Computed values

Compound, Case, Functional, Remark, Q_Bader of F (ground state) [e]
"aminated monoclinic HfO2(001), with 3.8 bridging NH2 and 3.8 bridging OH per nm²", "F atom (in F2N; bonded to N; F-N 1.39 Å) of reacted NF3 (split into F2N (on N) and F (on Hf)), coverage 0.95 per nm²", r²SCAN on r²SCAN+rVV10 geometries, "the surface is metastable, as it has a lower form; other products may be lower", -0.34